Calculated properties

Calculations on tetragonal SmMnSbO in P4/nmm with r²SCAN yield a root-mean-square displacement of samarium along the c axis at 298 K of 0.092 Å, an rms thermal displacement of Sm atoms normal to the c axis at 298 K of 0.076 Å, a root-mean-square displacement of manganese along the c axis at 298 K of 0.110 Å, an rms thermal displacement of Mn atoms normal to the c axis at 298 K of 0.096 Å, a root-mean-square displacement of antimony along the c axis at 298 K of 0.088 Å and an rms thermal displacement of Sb atoms normal to the c axis at 298 K of 0.099 Å.
Calculations on scheelite-type RbIO$_4$ with r²SCAN yield a first moment of the normalized rubidium partial phonon density of states of 82 cm⁻¹, a first moment of the normalized iodine partial phonon density of states of 227 cm⁻¹ and a first moment of the normalized oxygen partial phonon density of states of 397 cm⁻¹.
Calculations on free holes in tetragonal Sr$_2$ZnTe$_2$F$_2$ in P-4m2 with r2SCAN + SOC yield a S at carrier concentration 1e+18 cm⁻³ and T = 600 K of 669 uV/K, a S at carrier concentration 1e+19 cm⁻³ and T = 600 K of 472 uV/K, a S at carrier concentration 1e+20 cm⁻³ and T = 600 K of 287 uV/K and a S at carrier concentration 1e+21 cm⁻³ and T = 600 K of 141 uV/K.
Calculations on trigonal Ag$_2$GaAlO$_4$ in P-3m1 with r²SCAN yield a root-mean-square displacement of Ag along one axis at 298 K of 0.082 Å, a root-mean-square displacement of Ga along one axis at 298 K of 0.064 Å, a root-mean-square displacement of Al along one axis at 298 K of 0.064 Å and a root-mean-square displacement of O along one axis at 298 K of 0.070 Å.
With r2SCAN and HSE06, we obtain for CsReF6 in R-3 a frequency of the strongest IR mode of 599 cm⁻¹, an IR intensity of the most intense mode of 946 km/mol, a ΣI_IR of 1689 km/mol and a highest polar LO phonon frequency of 664 cm⁻¹.
With r²SCAN, we obtain for monoclinic CuPtTeO$_6$ in C2/c (temperature: 600 K) a median group velocity v$_g$ of the heat carriers in the direction of maximum thermal conductivity of 2.3 km s⁻¹ and a median lifetime of heat-carrying phonons along the direction of highest thermal conductivity of 5.8 ps.
With r2SCAN+rVV10, we obtain for orthorhombic Cd$_3$Zn$_2$TeSe$_4$ in Imm2 a mean onsite force constant of the cadmium atoms of 91 N/m, a mean onsite force constant of the zinc atoms of 88 N/m, a mean onsite force constant of the tellurium atoms of 119 N/m and a mean onsite force constant of the selenium atoms of 124 N/m.
Calculations on triclinic Y$_3$AgO$_6$ in P-1 with r²SCAN yield a root-mean-square displacement of Ag along one axis at 0 K of 0.032 Å, a root-mean-square displacement of Y along one axis at 0 K of 0.036 Å and a root-mean-square displacement of O along one axis at 0 K of 0.055 Å.
With r2SCAN + SOC, we obtain for CB electrons in orthorhombic SrCuScTe$_2$S in Cmcm (remark: The undoped crystal's own electrons and holes change the coefficient by 10 μV/K or more up to 10¹⁸ per cm³ at 600 K and up to 10¹⁹ at 900 K, and the second set's often at heavier doping and lower temperature too. Those values hang on the gap, and on giving electrons and holes the same relaxation time. r2SCAN usually makes a gap too narrow. HSE06 gives these bands a gap of 0.90 eV) a S at carrier concentration 1e+18 cm⁻³ and T = 900 K of -42 uV/K, a S at carrier concentration 1e+19 cm⁻³ and T = 900 K of -290 uV/K, a S at carrier concentration 1e+20 cm⁻³ and T = 900 K of -199 uV/K and a S at carrier concentration 1e+21 cm⁻³ and T = 900 K of -78 uV/K.
With r2SCAN + SOC, we obtain for free holes in orthorhombic NaNb$_3$O$_8$ in Ibam a S at carrier concentration 1e+18 cm⁻³ and T = 900 K of 786 uV/K, a S at carrier concentration 1e+19 cm⁻³ and T = 900 K of 588 uV/K, a S at carrier concentration 1e+20 cm⁻³ and T = 900 K of 390 uV/K and a S at carrier concentration 1e+21 cm⁻³ and T = 900 K of 191 uV/K.
With HSE06 + SOC, we obtain for free holes in tetragonal Mg$_5$SeS$_4$ in I4/mmm a S at carrier concentration 1e+18 cm⁻³ and T = 900 K of 767 uV/K, a S at carrier concentration 1e+19 cm⁻³ and T = 900 K of 569 uV/K, a S at carrier concentration 1e+20 cm⁻³ and T = 900 K of 372 uV/K and a S at carrier concentration 1e+21 cm⁻³ and T = 900 K of 191 uV/K.
Calculations on half-Heusler TiPdSn in F-43m with r²SCAN yield a mean energy of the longitudinal polar phonons of 30 meV.